Formula	Symmetry	Case	Functional	Result	experimental value
tetragonal AuGaTe$_{2}$	I-42d	-	DFT-PBEsol	net spin moment 0.0 μ_B/atom	-
Cs2BiCuBr6	Cm	-	DFT-r2SCAN	density 4.71 g cm⁻³; cohesion energy 2.82 eV/atom	-
Rb2CuSbCl6	Fm-3m	-	r2SCAN+rVV10	density 3.54 g cm⁻³; energy relative to competing phases 19 meV/atom; cohesion energy 3.16 eV/atom	-
cubic MgNi$_{2}$Ga	Fm-3m	-	DFT-r2SCAN	density 7.01 g cm⁻³; energy relative to competing phases 41 meV/atom; cohesion energy 3.77 eV/atom; N(E$_{F}$) 0.56 per eV per atom	-
AsSI	P21/c	-	DFT-HSE06	computed band gap 2.6 eV	-
rhombohedral CsK$_{2}$Ag$_{3}$As$_{2}$	R-3m	temperature: 600, bands: hse06, doping: 20	Boltzmann transport at a constant relaxation time (r2SCAN's bands fitted to HSE06's, with spin-orbit coupling)	thermopower at 600 K for hole doping of 10²⁰ cm⁻³ within the constant scattering time approximation 229 μV K⁻¹; hole m*$_{cond}$ at p = 10²⁰ cm⁻³ and 600 K 0.87 m_e; p-type N$_{v}$*K* at 600 K and a carrier density of 10²⁰ cm⁻³ 1.9; peak thermoelectric power factor (PF) for holes at 600 K with a constant relaxation time of 10 fs 37.1 μW/(cm K²); maximum p-type power factor along the best axis at 600 K (τ = 10 fs) 63.3 μW/(cm K²); peak σS² along the most favourable axis relative to σS² along the least favourable axis at equal p-type doping (600 K) 2.4	-
KNa3Mg4(BO3)4	R3	-	DFT-r2SCAN	density 2.57 g cm⁻³; energy relative to competing phases 20 meV/atom; cohesion energy 5.51 eV/atom	-
cubic RbBH$_{4}$	F-43m	-	DFT-r2SCAN	cell volume per atom 14 Å3/atom	-
orthorhombic KHg$_{2}$	Imma	-	isotropic Eliashberg theory in PBEsol	T$_{c}$ (isotropic Migdal–Eliashberg) 1.7 K	superconducting temperature = 1.2 K
monoclinic Rb$_{2}$Y$_{2}$W$_{3}$O$_{13}$	C2/c	-	DFT-r2SCAN	ε$_{s}$ 7	-
tetragonal CaTc$_{2}$P$_{2}$	I4/mmm	-	PBEsol, from the Fermi surface	directionally averaged Drude plasma energy 3.94 eV	-
triclinic Hg$_{2}$Mo$_{2}$O$_{7}$	P-1	-	DFT-r2SCAN	formation energy -1.6 eV/atom	-